{"compound": "rhombohedral Hg5S2Se2Te", "space_group": "R3m", "method": "Stillinger-Weber (force field)", "volume [Å³/atom]": 27.8}
{"compound": "cubic potassium hexafluoromolybdate(III)", "space_group": "Fm-3m", "method": "HSE06@PBE", "largest spin moment on one atom [μB]": 2.457}
{"compound": "SrSnSe3", "space_group": "P63/mmc", "method": "MACE-MPA-0 (machine-learned potential)", "formation energy [eV/atom]": -0.85}
{"compound": "Na3Mn2TaO6", "space_group": "Fddd", "method": "PBE+U", "largest spin moment on one atom [μB]": 4.590}
{"compound": "triclinic Al2Ge4O11", "space_group": "P-1", "method": "r2SCAN+rVV10", "electron effective mass [m_e]": 0.43}
{"compound": "rhombohedral Ge2InSbTe5", "space_group": "R3m", "method": "rev-vdW-DF2", "formation energy [eV/atom]": -0.14}
{"compound": "Ge3N4", "space_group": "P31c", "system": "+2% biaxial strain in the (10-10) plane", "method": "GGA-PBEsol", "volume [Å³/atom]": 12.8}
{"compound": "cubic BiNi6PO12", "space_group": "F-43m", "method": "PBE+U", "lattice constant a [Å]": 9.507}